At the DFT (PBEsol) level, Zn₃Al (C2/m) (+1% (010) biaxial strain) (remark: doubtful: the k-mesh, or the interpolation on it, may be too coarse) shows an energy relative to the unstrained structure of 1.509 meV per atom and an average in-plane normal stress (+ tensile, − compressive) of 1.396 GPa.

At the r2SCAN+D3(BJ)-ATM level, In₅GaAs₃PSb₂ (P1) (+1.2% (010) biaxial strain) shows an energy relative to the unstrained structure of 2.002 meV per atom and an average in-plane normal stress (+ tensile, − compressive) of 0.871 GPa.

At the DFT (r2SCAN) level, HfZr2TiO8 (I-42m) (+1% biaxial strain in the (001) plane) shows an energy relative to the unstrained structure of 3.552 meV per atom and an average in-plane normal stress (+ tensile, − compressive) of 5.091 GPa.

According to PET-MAD-S 1.6 (machine-learned potential), Ca₃WO₆ (P2₁/c) (+2.25% shear, axes [100] and [010]) has an energy relative to the unstrained structure of 1.460 meV per atom and a shear stress of 1.630 GPa.

At the DFT (PBEsol) level, ordered Mg₀.₅Zn₀.₅Te (Pmc2₁) (+2.4% biaxial strain in (100), no Poisson relaxation) shows an energy relative to the unstrained structure of 10.39 meV per atom and an average in-plane normal stress (+ tensile, − compressive) of 2.158 GPa.

According to rVV10, AsSeCl (P3m1) (+3% (0001) biaxial strain) has an energy relative to the unstrained structure of 12.06 meV per atom and an average in-plane normal stress (+ tensile, − compressive) of 2.513 GPa.

At the DFT (r2SCAN) level, Al₂NP (P3m1) (-0.5% (0001) biaxial strain) shows an energy relative to the unstrained structure of 0.588 meV per atom and an average in-plane normal stress (+ tensile, − compressive) of -1.200 GPa.

At the DFT (r2SCAN) level, stannite Cu₂ZnGeS₄ (I4̄2m) (+2.4% strain applied along the [001] axis) shows an energy relative to the unstrained structure of 2.118 meV per atom and a σ (uniaxial, tension positive) of 1.564 GPa.

According to DFT (PBEsol), zincblende ZnSe (+2% (110) biaxial strain) has an energy relative to the unstrained structure of 6.303 meV per atom and an average in-plane normal stress (+ tensile, − compressive) of 2.335 GPa.

According to r2SCAN+D3(BJ), AgNCO (P2₁/m) (+2% (001) biaxial strain) has an energy relative to the unstrained structure of 0.991 meV per atom and an average in-plane normal stress (+ tensile, − compressive) of 0.538 GPa.

According to DFT (PBEsol), Ba₂CaZn₃O₃S₃ (R3) (-1.5% (0001) biaxial strain) has an energy relative to the unstrained structure of 3.610 meV per atom and an average in-plane normal stress (+ tensile, − compressive) of -2.014 GPa.

According to SevenNet-l3i5+D3(BJ) (machine-learned potential), Cd₂Sn₂As₂BiSb (C2) (-1.2% strain applied along the [100] axis) has an energy relative to the unstrained structure of 0.378 meV per atom and a σ (uniaxial, tension positive) of -0.317 GPa.

According to DFT (r2SCAN), MgTl₂SiTe₄ (I4̄2m) (-3% strain applied along the [100] axis) has an energy relative to the unstrained structure of 2.481 meV per atom and a σ (uniaxial, tension positive) of -0.836 GPa.

At the SevenNet-0+D3(BJ) (machine-learned potential) level, InAlO₃ (R3m) (-2.4% (112̄0) biaxial strain) shows an energy relative to the unstrained structure of 10.89 meV per atom and an average in-plane normal stress (+ tensile, − compressive) of -6.505 GPa.

At the DFT (r2SCAN) level, InAl₂PAs₂ (I4̄m2) (-3% strain applied along the [110] axis) shows an energy relative to the unstrained structure of 4.805 meV per atom and a σ (uniaxial, tension positive) of -2.067 GPa.

According to DFT (r2SCAN), LiInSSe (I2₁2₁2₁) (-3% strain applied along the [100] axis) has an energy relative to the unstrained structure of 1.615 meV per atom and a σ (uniaxial, tension positive) of -0.673 GPa.